- Fe3Si4 (iron silicide) [C2/m], (0 1 0) surface, 5.4 Å thick film: SevenNet-l3i5 (machine-learned potential) surface energy γ 2.18 J m⁻²
- intermetallic Pd6Ga8Al (10-11) [R-3], 11.7 Å thick film: MACE-MPA-0 (machine-learned potential) surface energy γ 0.95 J m⁻²
- CsLaTe2 [R-3m], (11-20) surface, 9.4 Å film: GGA-PBEsol surface energy γ 0.43 J m⁻²
- intermetallic Pd2CuSn4 (10-11) [R-3m], 7.4 Å thick film: r²SCAN surface energy γ 0.69 J m⁻²
- Zr2InN (zirconium indium nitride) [R-3m], (11-20) surface, 8.1 Å thick film: r²SCAN surface energy γ 1.68 J m⁻²
- Ta9Nb2 [C2/m], (110) surface, 8.9 Å film: HSE12 (remark: doubtful: it includes the strain energy of another functional's geometry) surface energy γ 2.81 J m⁻²
- Ca2Mg3Ir [P63/mmc], (10-10) surface, 15.3 Å film: GGA-PBEsol surface energy γ 0.74 J m⁻²
- InAlS2 (indium aluminum sulfide) [C2], (1 0 0) surface, 15.0 Å thick film: GGA-PBEsol surface energy γ 0.12 J m⁻²
- intermetallic TaPt (1 1 0) [Cmcm], 8.1 Å thick film: EAM (force field) surface energy γ 2.10 J m⁻²
- Ti3Ni3GeSi2 [P-62m], (10-10) surface, 15.8 Å film: GGA-PBEsol surface energy γ 2.91 J m⁻²
- intermetallic SrAu2ZnSn (1 0 0) [I-4m2], 11.0 Å thick film: r2SCAN+SOC (remark: doubtful: it includes the strain energy of another functional's geometry) surface energy γ 0.83 J m⁻²
- intermetallic ZrNbRu2 (1 1 0) [Fm-3m], 6.7 Å thick film: vdW-DF-C09 (remark: doubtful: it includes the strain energy of another functional's geometry) surface energy γ 2.52 J m⁻²
- CaLaPdAu [F-43m], (110) surface, 10.2 Å film: r2SCAN+SOC surface energy γ 0.79 J m⁻²
- Y2ScTe2 (yttrium scandium telluride) [P4/mbm], (1 0 1) surface, 12.4 Å thick film: GGA-PBEsol surface energy γ 0.98 J m⁻²
- beta-SrHN (0 1 0), 7.8 Å thick film: HSE (remark: doubtful: it includes the strain energy of another functional's geometry) surface energy γ 0.68 J m⁻²
- intermetallic HfTa4Nb5 (1 0 1) [P4/mmm], 12.9 Å thick film: r2SCAN+D3(BJ)-ATM+SOC (remark: doubtful: it includes the strain energy of another functional's geometry) surface energy γ 2.67 J m⁻²
- intermetallic Ti4MoBi (1 0 0) [C2/m], 14.3 Å thick film: PET-MAD-S 1.6 (machine-learned potential) surface energy γ 2.16 J m⁻²
- intermetallic Sc4WRu5 (1 1 0) [P4/mmm], 6.6 Å thick film: PET-MAD-S 1.6 (machine-learned potential) surface energy γ 2.36 J m⁻²
- Ca2NF [Fd-3m], (001) surface, 7.4 Å film: PBEsol+D3(BJ) (remark: doubtful: it includes the strain energy of another functional's geometry) surface energy γ 1.10 J m⁻²
- intermetallic V5Au (1 0 0) [Cmmm], 8.7 Å thick film: mBEEF (remark: doubtful: it includes the strain energy of another functional's geometry) surface energy γ 2.47 J m⁻²
- intermetallic SrRhGa (1 0 1) [P4/nmm], 15.0 Å thick film: GGA-PBEsol surface energy γ 1.07 J m⁻²
- BaHOBr (0 1 0) [Pnma], 8.6 Å thick film: LDA (remark: doubtful: it includes the strain energy of another functional's geometry) surface energy γ 0.34 J m⁻²
- intermetallic Ti3Co2Au3 (10-10) [P-62m], 17.6 Å thick film: r²SCAN surface energy γ 2.46 J m⁻²
- CaAgF4 (calcium silver fluoride) [I41/a], (1 1 0) surface, 8.1 Å thick film: OFR2 (remark: doubtful: it includes the strain energy of another functional's geometry) surface energy γ 0.43 J m⁻²